{"formula": "CsRbHfF4Br2", "sg": "Cm", "case": "m/n superlattice, m = 1, n = 1", "xc": "HSE06", "remark": "doubtful: it relaxed to a cell whose proportions differ from the given one's by over 8%", "cell volume per atom [Å³/atom]": 28.5}
{"formula": "Ba8PbGeP2", "sg": "P4/mmm", "case": "m/n superlattice, m = 1, n = 1", "xc": "PET-OMat-S (machine-learned potential)", "formation energy [eV per atom]": -0.62}
{"formula": "VCrW6", "sg": "Pmmn", "case": "m/n superlattice, m = 2, n = 2", "xc": "OFR2", "remark": "doubtful: it includes the strain energy of another functional's geometry", "formation energy [eV per atom]": -0.01}
{"formula": "VRuNiPt", "sg": "Pmmm", "xc": "TM", "remark": "doubtful: it includes the strain energy of another functional's geometry", "formation energy [eV per atom]": -0.31}
{"formula": "Hf2Zr4Pt3Rh3", "sg": "Pmmm", "case": "m/n superlattice, m = 1, n = 1", "xc": "r²SCAN", "D_calc [g/cm^3]": 12.13, "mean distance to the closest neighbouring atom [Å]": 2.732, "cell parameter a [Å]": 3.449, "lattice constant b [Å]": 4.275, "cell parameter along the c axis [Å]": 15.01, "average nearest-neighbor distance around Rh (CN = 11) [Å]": 2.942}
{"formula": "ordered CaSn2Se1.5S1.5", "sg": "P2/m", "case": "m/n superlattice, m = 1, n = 1", "xc": "PET-MAD-S 1.6 (machine-learned potential)", "bulk elastic modulus [GPa]": 54}
{"formula": "TiVB2", "sg": "Amm2", "case": "1 + 1 superlattice", "xc": "GGA-PBEsol", "cell volume per atom [Å³/atom]": 9.6}
{"formula": "Sc4AuCuAgCd", "sg": "R3m", "case": "m/n superlattice, m = 1, n = 1", "xc": "SevenNet-0 (machine-learned potential)", "shear modulus (VRH average) [GPa]": 10.76, "VRH-averaged elastic modulus E [GPa]": 30.90, "maximum zone-centre vibrational frequency of the computational cell [cm⁻¹]": 175.7, "polycrystalline Poisson's ratio ν (Hill average)": 0.436, "polycrystalline longitudinal elastic wave velocity v_l [km s⁻¹]": 3.724, "isotropic aggregate V_S [km s⁻¹]": 1.252}